According to PBEsol, interstitial F at the Al-terminated θ-CuAl<sub>2</sub>(001)/N-terminated WC-type TaN(0001) coincidence interface (1.08 nm² of interface per solute atom, surface cell ratio 3:15, relative rotation 15°, residual TaN strain 0.1% / -3.7%) (remark: not checked against measurements; an idealized interface, with no sites tried inside the TaN; it's nearly two separate defects in one place) has an E<sub>seg</sub> at the most stable site, relative to a bulk CuAl<sub>2</sub> interstitial site (negative = bound) of -0.95 eV.